titanium tin platinum sulfide Ti2SnPtS8 (No. 156), V_Ti⁰ (site 1 of 2), 36-atom cell by rev-vdW-DF2 (remark: doubtful: the moment doesn't fit the electron count, so bands are partly filled on this k-mesh) → net spin moment of the cell 0.623 μB, largest spin moment on one atom 0.062 μB
strontium magnesium sulfide Sr2MgS3 (No. 164), V_Sr⁰, 24-atom cell by PBEsol (remark: doubtful: the moment doesn't fit the electron count, so bands are partly filled on this k-mesh) → net spin moment of the cell 1.678 μB, largest spin moment on one atom 0.196 μB
Na3Ca3AlSb4 (P63mc), Sc substituting for Ca, 1 in 12 by r2SCAN (remark: doubtful: the moment doesn't fit the electron count, so bands are partly filled on this k-mesh) → net spin moment of the cell 0.504 μB, largest spin moment on one atom 0.372 μB
LaIrH6 (R-3m), Ce substituting for La, 1 in 4 by PBEsol (remark: doubtful) → net spin moment of the cell 1 μB, largest spin moment on one atom 0.935 μB
InGaPAs (P-4m2), Ge substituting for P (next to 4 In), 1 in 8 by DD-RSH-CAM (remark: doubtful) → net spin moment of the cell 1 μB
vanadium chloride VCl3 (No. 162), Cu_i⁰, 24-atom cell by r2SCAN → net spin moment of the cell 13 μB, largest spin moment on one atom 1.958 μB
rhodium fluoride RhF3 (No. 227), O_F, 4.17% O by r2SCAN → net spin moment of the cell 1 μB, largest spin moment on one atom 0.440 μB
cesium molybdenum sulfide CsMo3S3 (No. 176), Sb_Mo, 1 in 12 by SOGGA → net spin moment of the cell 0.999 μB, largest spin moment on one atom 0.190 μB
Mg2SiO4 (No. 164), Mo_Si, 1 in 6 by PBEsol → net spin moment of the cell 2 μB, largest spin moment on one atom 1.006 μB
scheelite ScVO4, Pb_V, 1 in 4 by LDA (remark: doubtful) → net spin moment of the cell 0.000 μB, largest spin moment on one atom 0.000 μB
Mn2SCl2 (No. 12), V_Mn⁰, 30-atom cell by optB88-vdW → net spin moment of the cell 3.001 μB, largest spin moment on one atom 4.276 μB
alpha-quartz GeO2 (P3121), Fe substituting for Ge, 1 in 9 by r2SCAN → net spin moment of the cell 4 μB, largest spin moment on one atom 3.091 μB
tetragonal SrTiO3 (I4/mcm), In substituting for Sr, 1 in 8 by r2SCAN (remark: doubtful: the cell's symmetry or starting geometry may have kept it from a lower structure) → net spin moment of the cell 0.200 μB, largest spin moment on one atom 0.021 μB
ZrFe2Si (Fm-3m), neutral Zr vacancy, 32-atom cell by AM05 (remark: doubtful: the moment doesn't fit the electron count, so bands are partly filled on this k-mesh) → net spin moment of the cell 17.87 μB, largest spin moment on one atom 1.978 μB
LiSrBO3 (No. 14), La_Sr, 1 in 4 by PBEsol → net spin moment of the cell 1 μB, largest spin moment on one atom 0.179 μB
NiWO4 (P2/c), As substituting for O (next to 2 Ni and 1 W), 1 in 16 by r2SCAN (remark: not the ground state) → net spin moment of the cell 7 μB, largest spin moment on one atom 1.685 μB